DFT results

crystal & space group & system & functional & remark & result \\
\hline
rhombohedral Co2NiCu3Sn6 & R-3, rhombohedral & pressure: 8 GPa & LDA & - & average DOS within approximately ±0.4 eV of the Fermi level 0.535 states/eV per atom \\
tetragonal Ca10CuAg & I4/mmm, tetragonal & - & r²SCAN+rVV10 & - & average DOS within approximately ±0.4 eV of the Fermi level 0.969 states/eV per atom \\
Ruddlesden-Popper Sr3Fe2O6 & I4/mmm, tetragonal & - & r²SCAN & not the ground state & average DOS within approximately ±0.4 eV of the Fermi level 0.165 states/eV per atom; spin polarisation near the Fermi level -50.42 %; maximum local spin moment 3.730 μB \\
monoclinic Au2CS3 & P21/m, monoclinic & - & LDA & - & average DOS within approximately ±0.4 eV of the Fermi level 0.110 states/eV per atom \\